First-principles data

formula, space group, functional, result
Rb2ZrCl8, "C2/m, monoclinic", r²SCAN+rVV10, Zr quadrupolar coupling magnitude 8.49 MHz; highest ν_NQR(Zr) 2.49 MHz
Sc3MgZn4, "I4/mmm, tetragonal", DFT-r2SCAN, Zn quadrupolar coupling magnitude 4.76 MHz; highest ν_NQR(Zn) 1.41 MHz
Cs2TcOF5, "I4mm, tetragonal", DFT-r2SCAN, Tc quadrupolar coupling magnitude 48.8 MHz; highest ν_NQR(Tc) 8.13 MHz; principal EFG component V_zz at the O site 9.72 ×10²¹ V/m²; O quadrupolar asymmetry parameter η_Q 0.75; O quadrupolar coupling magnitude 6.02 MHz; highest ν_NQR(O) 1.66 MHz
KV2O4(IO3)3, Ima2, DFT-r2SCAN, V quadrupolar coupling magnitude 8.53 MHz; highest ν_NQR(V) 1.69 MHz
NbRuPd, C2/m, DFT-r2SCAN, Ru quadrupolar coupling magnitude 98.9 MHz; highest ν_NQR(Ru) 29.6 MHz
NaCaNbO4, "Cmcm, orthorhombic", DFT-r2SCAN, Ca quadrupolar coupling magnitude 1.78 MHz; highest ν_NQR(Ca) 0.346 MHz; principal EFG component V_zz at the Nb site -2.47 ×10²¹ V/m²; Nb quadrupolar asymmetry parameter η_Q 0.79; Nb quadrupolar coupling magnitude 19.1 MHz; highest ν_NQR(Nb) 3.01 MHz
Ba3CeMnS6, "R-3c, rhombohedral", r²SCAN+rVV10, Mn quadrupolar coupling magnitude 4.36 MHz; highest ν_NQR(Mn) 1.31 MHz; principal EFG component V_zz at the S site 2.22 ×10²¹ V/m²; S quadrupolar asymmetry parameter η_Q 0.13; S quadrupolar coupling magnitude 3.73 MHz; highest ν_NQR(S) 1.87 MHz
Rb2PuI4Br2, "C2/m, monoclinic", r²SCAN+U, I quadrupolar coupling magnitude 281 MHz; highest ν_NQR(I) 82.1 MHz; principal EFG component V_zz at the Br site 8.82 ×10²¹ V/m²; Br quadrupolar asymmetry parameter η_Q 0.04; Br quadrupolar coupling magnitude 65.9 MHz; highest ν_NQR(Br) 32.9 MHz
Ni7GaBi2As2, "I4/mmm, tetragonal", DFT-r2SCAN, Bi quadrupolar coupling magnitude 187 MHz; highest ν_NQR(Bi) 31.1 MHz; principal EFG component V_zz at the As site -8.06 ×10²¹ V/m²; As quadrupolar asymmetry parameter η_Q 0.00; As quadrupolar coupling magnitude 60.6 MHz; highest ν_NQR(As) 30.3 MHz
BaNiIrP2, "I-4m2, tetragonal", DFT-r2SCAN, Ni quadrupolar coupling magnitude 12.8 MHz; highest ν_NQR(Ni) 6.38 MHz; principal EFG component V_zz at the P site -1.45 ×10²¹ V/m²; P quadrupolar asymmetry parameter η_Q 0.27
vacancy-ordered double perovskite Cs2NbCl6, -, r²SCAN+rVV10, Nb quadrupolar coupling magnitude 113 MHz; highest ν_NQR(Nb) 18.8 MHz; principal EFG component V_zz at the Cl site 7.03 ×10²¹ V/m²; Cl quadrupolar asymmetry parameter η_Q 0.45; Cl quadrupolar coupling magnitude 13.9 MHz; highest ν_NQR(Cl) 7.18 MHz
Rb2LiGaAs2, "Ibam, orthorhombic", r²SCAN+rVV10, Li quadrupolar coupling magnitude 0.116 MHz; highest ν_NQR(Li) 0.060 MHz; principal EFG component V_zz at the Ga site 0.73 ×10²¹ V/m²; Ga quadrupolar asymmetry parameter η_Q 0.76; Ga quadrupolar coupling magnitude 3.00 MHz; highest ν_NQR(Ga) 1.64 MHz
LiLaW2O8, P-1, DFT-r2SCAN, La quadrupolar coupling magnitude 35.7 MHz; highest ν_NQR(La) 7.40 MHz
IrPtZnAl, "P4mm, tetragonal", DFT-r2SCAN, Al quadrupolar coupling magnitude 0.770 MHz; highest ν_NQR(Al) 0.231 MHz
CoNi5Pd2, Immm, DFT-r2SCAN, Pd quadrupolar coupling magnitude 72.9 MHz; highest ν_NQR(Pd) 21.8 MHz
Ni2CuGa2, "P4/mbm, tetragonal", DFT-r2SCAN, Cu quadrupolar coupling magnitude 5.10 MHz; highest ν_NQR(Cu) 2.55 MHz; principal EFG component V_zz at the Ga site -3.83 ×10²¹ V/m²; Ga quadrupolar asymmetry parameter η_Q 0.06; Ga quadrupolar coupling magnitude 15.8 MHz; highest ν_NQR(Ga) 7.93 MHz
La2Cu2Ga, "Cmmm, orthorhombic", DFT-r2SCAN, Cu quadrupolar coupling magnitude 35.1 MHz; highest ν_NQR(Cu) 17.6 MHz; principal EFG component V_zz at the Ga site 6.49 ×10²¹ V/m²; Ga quadrupolar asymmetry parameter η_Q 0.20; Ga quadrupolar coupling magnitude 26.8 MHz; highest ν_NQR(Ga) 13.5 MHz
BeMoF5, "C2/c, monoclinic", r²SCAN+U, Mo quadrupolar coupling magnitude 0.650 MHz; highest ν_NQR(Mo) 0.194 MHz
sodium bismuth disulfide, "R-3m, rhombohedral", DFT-r2SCAN, Bi quadrupolar coupling magnitude 34.4 MHz; highest ν_NQR(Bi) 5.74 MHz; principal EFG component V_zz at the S site -0.181 ×10²¹ V/m²; S quadrupolar asymmetry parameter η_Q 0.00; S quadrupolar coupling magnitude 0.304 MHz; highest ν_NQR(S) 0.152 MHz
Cs2NbBr6, Fm-3m, r²SCAN+rVV10, Nb quadrupolar coupling magnitude 107 MHz; highest ν_NQR(Nb) 17.9 MHz; principal EFG component V_zz at the Br site 16.5 ×10²¹ V/m²; Br quadrupolar asymmetry parameter η_Q 0.36; Br quadrupolar coupling magnitude 123 MHz; highest ν_NQR(Br) 62.8 MHz
tetragonal Ba2CoSi2O7, -, r²SCAN+U, Co quadrupolar coupling magnitude 73.7 MHz; highest ν_NQR(Co) 15.8 MHz; principal EFG component V_zz at the Si site 3.31 ×10²¹ V/m²; Si quadrupolar asymmetry parameter η_Q 0.72
ScMgAu4, "C2/m, monoclinic", DFT-r2SCAN, Mg quadrupolar coupling magnitude 1.46 MHz; highest ν_NQR(Mg) 0.435 MHz
NiGeS3, "Amm2, orthorhombic", r²SCAN+rVV10, Ge quadrupolar coupling magnitude 6.86 MHz; highest ν_NQR(Ge) 1.11 MHz
ordered Ba1.5Sr0.5MgSi2O7, "Cm, monoclinic", DFT-r2SCAN, Mg quadrupolar coupling magnitude 9.62 MHz; highest ν_NQR(Mg) 2.87 MHz